DFT results

* CdZn3Si4As8 (P-4): r²SCANh electronic dielectric constant 10.33, lowest Γ-point optical vibrational wavenumber 58 cm^-1, highest optical phonon frequency for q → 0 including the nonanalytic term 424 cm^-1
* monoclinic Na2BiTi2TaO3F12 (Cc): r²SCANh (remark: without LO-TO splitting) highest Γ-point phonon frequency 955 cm^-1
* monoclinic Ti7Ta5C9 (Cm): r2SCAN bulk modulus 248 GPa
* monoclinic CuAlTeS (Cc): HSE06 calculated band gap 2.49 eV
* tetragonal SrRu2Rh2B4 (P-4): r²SCANh cell volume per atom 12.6 Å³/atom
* KTlZnSiTe4 (I222), (110) surface: r2SCAN VBM depth below vacuum 4.05 eV
* cubic CuV2S4 (F-43m): r2SCAN crystallographic density D_x 4.09 g/cc, decomposition energy ΔE_d (compound minus competing phases) 13 meV/atom, cohesive energy 4.58 eV per atom [experimental value: CuV2S4 (spinel, Fd-3m): density 4.12 g/cm³ (X-ray density)]
* Sc3GaO (Pm-3m): r2SCAN heat of formation -1.64 eV per atom
* KBa5Hf5NbO18 (Pmmm): r2SCAN G-modulus 106 GPa, tensile modulus 264 GPa
* orthorhombic LiV2O5 (Cmc2_1): r²SCAN+U calculated band gap 0.92 eV
* monoclinic V2W3O14 (P2_1/c): r²SCAN+U magnetic moment per atom 0.00 Bohr magnetons per atom
* SnSb (P63/mmc): r²SCAN+rVV10 magnetic moment per atom 0.00 Bohr magnetons per atom
* trigonal Ca4MgAl10C10 (P3m1): HSE06 calculated band gap 1.31 eV
* orthorhombic PdSeS (P2_12_12_1), carriers: electrons: HSE06 with spin-orbit coupling where it matters, over all directions electron effective mass 0.45 m0
* hexagonal InGaSe3 (P6_1): TASK calculated E_g,dir^TASK − E_g,fund^TASK 0.08 eV
* orthorhombic Ge2ON2 (Cmc2_1): HSE06 heat of formation -0.59 eV per atom